Calculated properties

PBE gives cubic NiGeC (F$\bar{4}$3m, cubic) (fixed NiSiC cell) a lowest optical-branch frequency at the BZ center (negative for an imaginary mode) of 192.3 1/cm.